At the HSE06@PBE level, a (110) film of ZnSe (about 12 Å thick, with Te for the outermost Se) shows a conduction band minimum below the vacuum level of 3.31 eV.
According to PBE0@PBE, tetragonal germanium dioxide(001) (film thickness 8.7 Å) has a conduction band minimum below the vacuum level of 5.69 eV.